SevenNet-0 (machine-learned potential) run on Hf3Nb3CrN7 (Cm) (remark: without LO-TO splitting) finished: highest zone-center phonon = 597 cm⁻¹
HSE run on Sb2O5 (P21/c), +1.6% biaxial strain in the (100) plane, other dimensions held finished: theoretical smallest direct gap = 1.665 eV